First-principles data

* cubic BeS (100) covered by TaN (10-11) (P-62m), fit 2: r2SCAN+rVV10 closest atomic contact across the interface 1.58 Å, interfacial dipole shift -0.400 eV
* vertical antimonene/PtTeSe heterostructure of monolayers: r2SCAN+rVV10 with HSE06 band edges (remark: this method failed a lab check: barrier for holes) valence band offset of PtTeSe with respect to antimonene -0.448 eV
* cubic RuSi (100) covered by fcc Au (100): r2SCAN+rVV10 closest atomic contact across the interface 2.40 Å, interfacial dipole shift 0.459 eV
* hexagonal Ti2AlC (0001) covered by monoclinic Co2Al9 (101): r2SCAN+rVV10 W_sep 4.07 J m⁻², closest atomic contact across the interface 2.40 Å, interfacial contact potential -0.707 eV
* antiperovskite K3OI (100) covered by fcc Cu (100), fit 2: r2SCAN+rVV10 (remark: this method failed a lab check: work of separation) W_sep 1.05 J m⁻²
* trigonal La2O3 (01-11) covered by hexagonal ZrB2 (10-11): r2SCAN+rVV10 closest atomic contact across the interface 1.50 Å, interfacial dipole shift 1.72 eV
* rhombohedral SnSb2Te4 (0001) grown on rhombohedral InF3 (01-12): r2SCAN+rVV10 with HSE06 band edges valence band offset of SnSb2Te4 with respect to InF3 5.74 eV, conduction band offset of SnSb2Te4 with respect to InF3 -0.483 eV
* PtO2 on HgI2: r2SCAN+rVV10 with HSE06 band edges conduction band offset of PtO2 with respect to HgI2 -0.813 eV
* double perovskite MoNiBa2O6(110) surface [Fm-3m]: r2SCAN+U surface energy per unit area 1.02 J m⁻²
* P63/mmc Lu(10-10) on Pm-3m RbAu(110): r2SCAN+rVV10 closest atomic contact across the interface 2.72 Å, interfacial dipole shift 1.20 eV
* Ni3FeSe4 [P-43m]: r²SCAN compression modulus 44 GPa
* cubic CaSe (100) covered by hexagonal C (0001), fit 2: r2SCAN+rVV10 closest atomic contact across the interface 3.41 Å, interfacial dipole shift -0.207 eV